DFT results

formula & symmetry & functional & result \\
\hline
InGaAlP$_{3}$ (indium gallium aluminum phosphide) & No. 156 & PET-MAD-S 1.6 (machine-learned potential) & VRH shear modulus G 41.03 GPa; Hill Young's modulus E$_{H}$ 104.1 GPa; C$_{11}$ 132.6 GPa; C$_{12}$ 52.10 GPa; C$_{13}$ 35.07 GPa; C$_{33}$ 165.3 GPa \\
GaB$_{3}$As$_{3}$Sb & No. 25 & MACE-MPA-0 (machine-learned potential) & VRH shear modulus G 47.01 GPa; Hill Young's modulus E$_{H}$ 121.9 GPa; Poisson's ratio (Voigt–Reuss–Hill average) 0.297; empirical Vickers hardness estimate 7.099 GPa; longitudinal wave speed c$_{L}$ in a polycrystal 5.472 km s⁻¹; transverse elastic wave velocity in the polycrystal 2.942 km s⁻¹ \\